HSE06 ΔSCF on r²SCAN geometries predicts that Hf on La's site in hexagonal La2O3 (P-3m1) (charge +1, on the O site with 4 La at 2.37 to 2.45 Å, atom: O with 1 Hf at 2.17 Å and 4 La at 2.61 to 2.87 Å, 2.2 Å from the defect) (remark: such values missed their lab check) has an O 1s XPS chemical shift vs. the equivalent site in the defect-free crystal of 0.53 eV and an O 1s core-level binding energy shift relative to the average over O sites in the perfect crystal of 0.27 eV.
PBEsol ΔSCF on r²SCAN geometries predicts that an O atom (bonded to 2 Hf at 1.90 to 1.97 Å with an angle of 132°; 2.3 Å from the defect's centre; 2.3 Å into the amorphous HfO2 from the electrode's outer plane) at a Ti vacancy (in the electrode's outer plane) in a stack of metal-insulator-metal stack (amorphous HfO2, TiN(001) electrodes) (remark: atoms' shifts narrowly missed their lab check; one small model of the interface; the stack has a lower, rebuilt form) has an O 1s CLS vs. the same atom with the defect absent of -0.63 eV, an initial-state O 1s binding energy shift relative to the same atom in the defect-free structure of -0.81 eV and a final-state contribution to the O 1s core-level shift relative to the same atom without the defect of 0.18 eV.